Calculated properties

Formula & System & Theory & Remark & Result \\
\hline
aminated m-HfO2(001) with 3.8 bridging NH2/nm² and 3.8 bridging OH/nm² & F atom (in C5HF6O2; bonded to C; one of 6 alike) of reacted hexafluoroacetylacetone (enol) (split into C5HF6O2 (on Hf) and H (on O)), coverage 0.95 per nm² & PBEsol ΔSCF on r2SCAN+rVV10 geometries & its lab check passed, but had no case like this; the surface is metastable, as it has a lower form; other products may be lower & core-level F 1s binding energy (from the vacuum level of the adsorbate-free surface, calibrated to one measured line) 692.65 eV \\
bare TiO2 anatase (101) surface & F atom (bonded to Ti of the surface; F-surface Ti 1.77 Å) of reacted XeF2 (split into Xe (with no bond to the surface) and 2 × F (on Ti)), coverage 0.86 per nm² & PBEsol ΔSCF on r2SCAN+rVV10 geometries & its lab check passed, but had no case like this; other products may be lower & core-level F 1s binding energy (from the vacuum level of the adsorbate-free surface, calibrated to one measured line) 689.31 eV \\
Si4O5N2 on Si(001) & added F atom (bonded to 1 Si at 1.62 Å; 0.6 Å into the Si from the interface) at a regular Si-Si bond with added F (charge 0; spin moment 1 μB; 0.9 Å into the Si from the interface) in a stack & r2SCAN ΔSCF on HSE06 geometries & atoms' shifts narrowly missed their lab check; one small model of the interface; the mean of any spin-split line; a bond of the stack has broken & core-level F 1s binding energy (from the valence band maximum of Si, calibrated to one measured line) 685.60 eV \\
F/AlN(0001) at θ = 0.75 F per surface Al & surface F atom (bonded to Al; 0.1 Å below the adsorbate-free surface's top heavy atom; one of 6 alike) beside intact adsorbed SiMe3(NMe2), coverage 1.00 per nm² & HSE06 ΔSCF on r2SCAN+rVV10 geometries & its lab check passed, but had no case like this; the slab has an unscreened polarization field; the slab's own field lowers the top's lines by roughly 0.55 eV against the substrate's; a bond of the surface opens & core-level F 1s binding energy (from the vacuum level of the adsorbate-free surface, calibrated to one measured line) 690.14 eV \\
Ge(100)(2×1) with 0.5 ML OH and 0.5 ML H paired on each dimer, with OH confined to one side of the row & F atom (in C5H2F6O2; bonded to C; one of 6 alike) of reacted hexafluoroacetylacetone (enol) (turned into C5H3F6O3 (with OH from the slab, on Ge)), coverage 0.78 per nm² & HSE06 ΔSCF on r2SCAN+rVV10 geometries & its lab check passed, but had no case like this; other products may be lower & core-level F 1s binding energy (from the vacuum level of the adsorbate-free surface, calibrated to one measured line) 692.49 eV \\
W(110)-(2×1)-O (θ = 1/2, 3-fold hollow sites) & F atom (in F5Mo; bonded to Mo; F-Mo 1.82 Å) of reacted MoF6 (split into F5Mo (on O and W) and F (on W)), coverage 0.88 per nm² & r2SCAN ΔSCF on r2SCAN+rVV10 geometries & its lab check passed, but had no case like this; other products may be lower & core-level F 1s binding energy (from the Fermi level, calibrated to one measured line) 684.38 eV \\
(111) surface of TiN with a full NH overlayer where the next nitrogen layer would lie & F atom (bonded to Ti of the surface; one of 2 alike) of reacted ClF3 (split into ClF2 (on Ti) and F (on Ti)), coverage 1.08 per nm² & RPBE ΔSCF on r2SCAN+rVV10 geometries & its lab check passed, but had no case like this; an idealized termination; other products may be lower & core-level F 1s binding energy (from the Fermi level, calibrated to one measured line) 684.05 eV \\
bare Si0.5Ge0.5(100), with buckled dimers (p(2×2)) & F atom (in F3Si; bonded to Si; one of 3 alike) of reacted SiF4 (split into F3Si (on Ge) and F (on Si)), coverage 0.82 per nm² & PBEsol ΔSCF on r2SCAN+rVV10 geometries & its lab check passed, but had no case like this; one random arrangement of the alloy; other products may be lower & core-level F 1s binding energy (from the vacuum level of the adsorbate-free surface, calibrated to one measured line) 691.56 eV \\
clean In2O3(111) (bixbyite, space group Ia-3) & F atom (in F5W; bonded to W; F-W 1.88 Å) of reacted WF6 (split into F5W (on In and O) and F (on In)), coverage 0.56 per nm² & HSE06 ΔSCF on r2SCAN+rVV10 geometries & its lab check passed, but had no case like this; other products may be lower; less sure, as electrons probably drifted into a level that the hole pulls down & core-level F 1s binding energy (from the vacuum level of the adsorbate-free surface, calibrated to one measured line) 690.36 eV \\
bare TiSi2 (001) substrate (C54 phase) & F atom (in F4Ta; bonded to Ta, and to Ti of the surface; one of 2 alike) of reacted TaF5 (split into F4Ta (on Si and Ti) and F (on Ti)), coverage 0.64 per nm² & PBEsol ΔSCF on r2SCAN+rVV10 geometries & its lab check passed, but had no case like this; the thin slab distorts; the surface is metastable, as it has a lower form; other products may be lower & core-level F 1s binding energy (from the Fermi level, calibrated to one measured line) 685.25 eV \\
amorphous HfO2 on monolayer WSe2 & added F atom (bonded to 1 Hf at 1.94 Å; 0.1 Å into the monolayer WSe2 from the interface) at a Se vacancy with added 2 F (charge 0; 1.3 Å into the monolayer WSe2 from the interface) in a stack & HSE06 ΔSCF on HSE06+D3(BJ) geometries & atoms' shifts narrowly missed their lab check; one small model of the interface & core-level F 1s binding energy (from the valence band maximum of monolayer WSe2, calibrated to one measured line) 683.10 eV \\
bare (10-10) facet of hexagonal wurtzite ZnO & F atom (bonded to 2 Zn of the surface) of the adsorbed product of the step WF5* → WF4* + F* (earlier: WF6 dissociates at its bond to F), coverage 0.75 per nm² & PBEsol ΔSCF on r2SCAN+rVV10 geometries & its lab check passed, but had no case like this; the product may have lower forms & core-level F 1s binding energy (from the vacuum level of the adsorbate-free surface, calibrated to one measured line) 688.93 eV \\